First-principles data

1. monoclinic CsH2PO4 (cesium dihydrogen phosphate) in P2_1/m, +3.38% shear deformation between [001] and [010]: GGA-PBEsol mean distance to the nearest neighbour 1.470 Å, shortest distance from P to its first shell of neighbours 1.517 Å, longest distance from P to its first shell of neighbours 1.575 Å